| Compound | Space group | Theory | Computed band gap [eV] |
|---|---|---|---|
| AlAs₃GaIn | Cm | PBEsol | 0.52 |
| Re2MoS4SeTe | Cm | r²SCANh | 0.69 |